Computed values

SiCl(CH$_3$)$_3$ + CH$_3$SH → Si(CH$_3$)$_3$(SCH$_3$) + HCl protolysis transition state in the gas phase, singlet path by ωB97X-D3(BJ) → length of the breaking Si–Cl bond 2.60 angstrom, bond order (Mayer) of the Si–Cl bond undergoing cleavage 0.51, length of the breaking H–S bond 1.36 angstrom, bond order (Mayer) of the H–S bond undergoing cleavage 0.89, interatomic distance R(Si-S) of the incipient bond 2.36 angstrom, Mayer bond order of the forming Si-S bond 0.68
precursor complex in the gas-phase ligand metathesis of RhHCl$_2$ with SiH$_4$ giving RhH$_2$Cl and SiH$_3$Cl, triplet by ωB97X-D3(BJ) → silicon–chlorine distance for the bond that the reaction forms 3.55 angstrom, Mayer bond order for the silicon–chlorine bond established in the course of the reaction 0.00